Simulation summary

We ran r2SCAN+SOC on the Ti<sub>4</sub>MoIr<sub>5</sub>(110) surface (P4/mmm, No. 123) (d<sub>slab</sub> = 8.1 Å) and found that its N(E) within ~0.2 eV of E<sub>F</sub> is 0.795 states/eV per atom.

When the (11-20) surface of HfV3In2C2 (P3m1) (6.1 Å film) is calculated with PBEsol, the N(E) within ~0.2 eV of E<sub>F</sub> is 0.719 states/eV per atom.